Computed values

[ωB97M-V/C-PCM//B3LYP-D4] aqueous cleavage of the Si-O bond of Si(OH)-O at a bridgehead of the cage Si(OSiH2O)3SiH (a cluster model of SiO2) by water (helped by H3PO4), associative pathway, 3 additional explicit waters, etchant concentration 1 mol/L (remark: this method missed its lab check; the change with temperature is unreliable): common logarithm of the transition-state theory (TST) rate per bond per second in 1 molar etchant at 80 °C = -4.5, common logarithm of the transition-state theory (TST) rate per bond per second in 1 molar etchant at 160 °C = -3.5
[harmonic transition-state theory on RPBE//rev-vdW-DF2] dissociation of Al(CH₃CH(CH₂)CH₃)Cl₂* into AlCl₂* and CH₃CH(CH₂)CH₃* on Al-terminated NiAl(100) (remark: the barrier may be far too high, as the top wasn't joined to the reactant; no saddle, as the path falls straight to the products): log₁₀ of the forward rate constant kf (s⁻¹) at 200 °C = 6.3, log₁₀ of the forward rate constant kf (s⁻¹) at 300 °C = 7.4, log₁₀ of the forward rate constant kf (s⁻¹) at 400 °C = 8.2, log10 kb (s⁻¹ per site, unit coverages) at 300 °C = 6.9, log10 of the reaction probability per gas-surface collision at 300 °C = 0.0
[DD-RSH-CAM] ordered Hf₀.₅Zr₀.₅O₂ (No. 2), Hf-site Re, chemically ordered alloy: max. stable charge state q = 3 e, lower limit of the stable charge states = -3 e
[r2SCAN+rVV10] Zr₂Al₂O₇ (amorphous), one Kr atom, at one cell's bottleneck, in a ring of 2 Al, 3 Zr and 5 O atoms, centred 1.44 Å from the nearest atom of the undisturbed glass, closest contact Kr to O 2.47 Å (remark: a learned potential made the glass; bonds of the glass change; a lower path may be missing): distance covered in the barrier-crossing hop = 2.7 Å, max net atomic shift over the hop (glass atoms only) = 2.2 Å, activation energy for that single hop out of the shallower well (coarser computational settings) = 1.43 eV, diffusion barrier of that individual hop from its more stable site, with coarser settings = 2.11 eV
[r2SCAN+rVV10] Si-rich a-SiN:H with 13 at.% H (Si₅₂N₅₆H₁₆ model), reaction Si-Si + HCl → Si-Cl + H-Si of one molecule with one Si-Si bond, d(Si–Si) = 2.43 Å, site selected for a low-lying TS, attacked Si (3 N + 1 Si), leaving Si (1 H + 2 N + 1 Si, at 106°, 110° and 117° to the bond) (remark: the glass is a bond-switching model; other bonds change too; the attacked bond doesn't fully break): ΔE_ZPE for the reaction (starting from the free gas and the empty glass) = 0.16 eV
[G0W0@ωB97X-D3(BJ)//ωB97X-D3(BJ)] gaseous GaCl2I, name: dichloroiodogallium: binding energy of occupied level 1 counted down from the HOMO, degenerate levels counted once = 10.6 eV
[r2SCAN + transition-state theory with a kT/h prefactor] near-interface Ga dangling bond with three As back-bonds at Al₂O₃/In₀.₅Ga₀.₅As(110), 1.2 Å into the In0.5Ga0.5As from interface 1, the upper (110) face of In0.5Ga0.5As against Al2O3, total charge 0, reaction: Ga• + NH3 → Ga-NH2 + H (remark: one path at one site in one model; the released atom ends up bonded, not free; not checked against measurements): lg(kf/s⁻¹), ZPE-corrected, at 125 °C = 2.3, lg(kf/s⁻¹), ZPE-corrected, at 400 °C = 6.8
[r2SCAN+rVV10 on rev-vdW-DF2 geometries] clean Ir(111) single-crystal surface, ordered monolayer of the amine C6H7N (R-NH2 → RNH2*, R = phenyl), grafting density 5.24 molecules/nm², 2 per simulation cell (remark: not checked against measurements): Φ_bare = 5.65 eV
[HISS] O on the N site of a two-Si-coordinated N dangling bond near the Si₂N₂O/Si(001) interface, within non-crystalline Si₂N₂O, 0.4 Å from interface no. 1 (remark: one site in one model; shallow levels aren't counted): defect charge stable across the Si bandgap = 0.00 e
[r2SCAN] zinc-blende gallium monoarsenide (No. 216), pair made of As-site N and a vacancy on the Ga sublattice, charge -3, C3v symmetry, atom: the defect's N, with 3 Ga as neighbours: on-site IFC along the stiffest principal axis (rest of the lattice fixed) = 18.3 eV/Å², self-force constant along the middle principal axis with the rest of the lattice frozen = 18.3 eV/Å², on-site IFC (softest axis, other atoms fixed) = 3.29 eV/Å²
[HSE06] interstitial H in amorphous In-W-O with an In/W atomic ratio of 14/1, averaged over sites (remark: a learned potential made the glass; not checked against measurements; leaves out levels buried in the valence band, so may be too shallow; some of its traps are shallow in r2SCAN, and may ionise in a larger cell): KS defect level (filled) relative to CBM, q = -1, hydroxyl configuration beside two trapped electrons = -0.58 eV
[HSE06] V_O + H near the interface of a-Al₂O₃ on a-SiO₂, within non-crystalline Al₂O₃, 2.1 Å from interface no. 1 (remark: one site in one model; shallow levels aren't counted; the passivant doesn't stay bonded at the defect; the defect moves or rebonds away from this site; includes a wider rearrangement of the stack; its depth differs with its charge): stable charge state at the a-Al₂O₃ VBM = 3 e, thermodynamically stable charge state for EF at the a-Al₂O₃ CBM = -1 e
[HSE06] alpha-quartz silicon(IV) oxide, pair made of Si-site Zr and Si-site Zr, charge -1, spin 1/2, about C1 symmetry, nucleus: Zr with 4 O at 1.93 to 1.97 Å, part of the defect, 3.06 Å from the atom with the most spin (remark: a lower, rearranged state exists): Voronoi atomic spin population ρ = 0.260 electrons, integrated s spin density inside the atomic PAW sphere = 0.027 electrons, integrated p spin density inside the atomic PAW sphere = 0.008 electrons, Nd↑ − Nd↓ in the atom's PAW sphere = 0.117 electrons, f-electron spin density integrated over the atomic PAW sphere = 0.002 electrons
[PBEsol ΔSCF on r2SCAN+rVV10 geometries] bare Ru(0001), C atom (in C14H18Ru; bonded to 3 C and Ru) of reacted Ru(EtCp)2 (rearranged), coverage 0.99 per nm² (remark: not checked against measurements; other products may be lower; a charge-transfer final state, so the main line may lie higher): core-level C 1s binding-energy shift (relative to C bonded to 3 C and Ru in gaseous Ru(EtCp)2, after adding the adsorbate-free surface's work function) = -0.17 eV
[transition-state theory on RPBE//r2SCAN+rVV10] adsorbate-free amorphous InGaZnO₄, etch step NF3(g) → F (on 2 Zn) + NF2 (on 1 O) (NF3 breaking its N-F bond), simulation box with 1.16 nm² in-plane area (remark: not checked against measurements; one patch of a glass that a learned potential made): log10 of the reaction rate per free site in s⁻¹ from the gas phase at 1 Torr and 25 °C = -5.2, log10 of the reaction rate per free site in s⁻¹ from the gas phase at 1 Torr and 250 °C = -2.2, log10 of the reaction rate per free site in s⁻¹ from the gas phase at 1 Torr and 600 °C = -0.4
[r2SCAN with HSE06 band edges] ferroelectric lithium metaniobate, O-site Se (remark: a further charge may be stable): max. stable charge state q = 4 e, lower limit of the stable charge states = 0.00 e
[r2SCAN+rVV10] one Nb atom on free-standing monolayer 1H-MoS2 with Re in place of one Mo (remark: not checked against measurements; assumes that the spin changes freely; a lower state that displaces an atom of the sheet isn't counted): energy barrier for passing through the monolayer from its lowest-energy site = 2.82 eV
[r2SCAN on HSE06 geometries] C (carbon) (No. 227), pair made of a substitutional Al impurity and a substitutional N impurity, charge -1, spin 1/2, about Cs symmetry, nucleus: Al with 1 N at 1.71 Å and 3 C at 1.78 to 1.80 Å, part of the defect, 2.64 Å from the atom with the most spin: ²⁷Al nuclear quadrupole coupling constant (NQCC) = 8.69 MHz, Voronoi atomic spin population ρ = 0.001 electrons
[binary-encounter-Bethe (BEB) theory on G0W0 levels//ωB97X-D3(BJ)] gaseous Hf(EtCp)(NMe2), name: (dimethylamido)(ethylcyclopentadienyl)hafnium (remark: not checked against measurements; spin-contaminated): Maxwellian-averaged ionization rate coefficient at an electron temperature of 2 eV = 4e-15 m³/s, Maxwellian-averaged ionization rate coefficient at an electron temperature of 3 eV = 1.7e-14 m³/s, Maxwellian-averaged ionization rate coefficient at an electron temperature of 5 eV = 7.2e-14 m³/s, Maxwellian-averaged ionization rate coefficient at an electron temperature of 10 eV = 2.8e-13 m³/s
[r2SCAN+rVV10] bare InP(110) surface, S atom (bonded to 2 H, and to In of the surface) of intact adsorbed H2S, θ = 0.68 nm⁻²: d_S-H = 1.37 Å, adsorbate–substrate bond distance d(S–In) = 2.74 Å, z − z(top heavy atom of the adsorbate-free surface) = 1.6 Å
[optB88-vdW//rev-vdW-DF2] SiH₂I₂(ads) → SiH₂I(ads) + I(ads) on WSi₂(112) (tetragonal, Si termination, O precoverage 12.9 nm⁻²), slab area 1.24 × 10⁻¹⁴ cm² per cell (remark: the same calculation in rev-vdW-DF2 missed its lab check on clean surfaces' barriers; the surface itself rearranges; may include a further rebuilding of the surface; only an estimate, as no saddle converged; it binds differently on the clean surface): difference in gas-referenced transition-state energy between the covered and clean surfaces (covered − clean) = 1.08 eV
[DD-PBE0 on HSE06 geometries] cubic Y2O3 (Ia-3), F on O's site next to Zr on Y's site, charge -1, spin 1/2, on the Y site with 6 O at a mean 2.28 Å, about C1 symmetry, nucleus: Zr with 5 O at 2.07 to 2.44 Å, part of the defect, 3.94 Å from the atom with the most spin (remark: hardly checked against measurements for such a metal; the isotropic part is numerically unsure by about 3 MHz; the isotropic part lacks core polarization): ⁹¹Zr isotropic hyperfine coupling constant = -0.48 MHz
[HSE06 on r2SCAN+rVV10 geometries] Pca2₁ ZrO₂ with 6.25% Lu on cation sites, compensated by vacancies on 1.56% of O sites, polar-phase (111) in-plane lattice, ε∥ = -2%, this phase in its lowest-energy epitaxial orientation, single quasirandom Zr₃₀Lu₂O₆₃ supercell (remark: not checked against measurements): highest occupied electronic level measured from that of the polar Pca2_1 film, with energies lined up at the anions = 0.00 eV, E_CBM − E_CBM(polar Pca21 film), aligned at the anions = 0.00 eV
[ωB97M-V//r2SCAN+rVV10] LaCl₃ bulk phase (P63/m), etch reaction LaCl3(s) + 3 HBr(g) → LaBr3(g) + 3 HCl(g) (remark: only r2SCAN+rVV10 has a lab check's verdict): overall reaction energy, normalized per atom removed = 3.63 eV
[r2SCAN] SiC (carborundum) (No. 186), interstitial He atom at the Si-type core of the Frank partial of vacancy character, 4H polytype, b = 1/4[0001], ξ along ⟨11-20⟩, faulted (0001) plane, lowest-energy core among those searched, 12.3 Å line length per defect (remark: this method missed its lab check in Si; the clean core has a lower form, which was corrected for): segregation energy to the dislocation with EF at VBM + 0.57 eV, sign chosen so that positive means attraction = 1.42 eV, segregation energy to the dislocation with EF at VBM + 1.74 eV, sign chosen so that positive means attraction = 1.42 eV
[r2SCAN+rVV10 with HSE06 band edges] B3 aluminium antimonide, Sb-site I, μi = μi(pure element) for every species (remark: not checked against measurements): ΔHf (EF = E_VBM + Eg/2) = 1.68 eV, ground-state defect charge for EF − EV = Eg/2 = 2 e
[DD-r2SCAN] monoclinic hafnium dioxide, pair made of Hf-site W and a vacancy on the Hf sublattice, μ_tot(q = 0) = 0 μB, μ_tot(q = -1) = 1 μB (remark: one charge is never the lowest (negative U)): configuration coordinate displacement ΔQ for the 0/-1 transition = 5.95 amu^½ Å, largest atom displacement on changing charge state, 0/-1 = 1.10 Å
[rev-vdW-DF2] reaction Si2Cl6* → 2 SiCl3* on Si-terminated tetragonal MoSi2(112) precovered with 3.2 PF3 per nm², slab area 1.24 × 10⁻¹⁴ cm² per cell (remark: this method missed its lab check on clean surfaces' barriers; a lower path may have been missed; only an estimate, as no saddle converged): transition-state energy referenced to the vapour-phase reactant = -0.08 eV
[ωB97M-V/SMD//B3LYP-D4] the aqueous cleavage of the Si-O bond of SiH(SiH3)2-OH (a cluster model of silicon) by water (helped by H3PO4), 3 further explicit waters, etchant at 1 mol/L, associative path (remark: this method missed its lab check; in ωB97M-V/SMD it lies below a neighboring minimum, so is no barrier from that side): free energy of the second transition state (Si–O bond breaking and hydrogen transfer) with respect to the isolated reactants at 25 °C = 58.3 kJ mol⁻¹
[HSE06 on r2SCAN geometries] non-crystalline Ga-Zn oxide of metal composition Ga:Zn = 5:1, Ga atom (bonded to 4 O; 2.52 Å from the defect) at interstitial H (charge -1; as a hydroxyl; nearest metals Ga at 2.4 Å, Ga at 2.5 Å, Ga at 2.5 Å, Ga at 2.6 Å and Zn at 2.6 Å) (remark: such values missed their lab check; a learned potential made the glass; metals trap two of the electrons; includes a lasting rearrangement of the glass): ⁷¹Ga C_Q = 17.6 MHz
[r2SCAN ΔSCF on r2SCAN+rVV10 geometries] bare GaN(10-10), O atom (bonded to H and C; donating an H bond to N) of intact adsorbed HCOOH, coverage 1.01 per nm² (remark: not checked against measurements; at best metastable, as a reacted form is lower): XPS chemical shift of O 1s vs. O bonded to H and C in the free HCOOH molecule = -3.89 eV, initial-state contribution to the O 1s core-level shift relative to O bonded to H and C in gaseous HCOOH = -1.74 eV, O 1s final-state shift referenced to the O bonded to C and H in HCOOH(g) = -2.15 eV
[LC-ωPBE-D3(BJ)/SMD//B3LYP-D4] attack of water that breaks the Si–Si bond of the SiGe cluster model SiF₃-Si(GeH₃)₃ in the aqueous phase, 3 additional explicit water molecules, pure water, associative mechanism (remark: this method missed its lab check; in ωB97M-V/SMD it lies below a neighboring minimum, so is no barrier from that side): G_rel of the 3rd TS (2 H transfers, T = 25 °C, separated reactants as reference) = 78.7 kJ mol⁻¹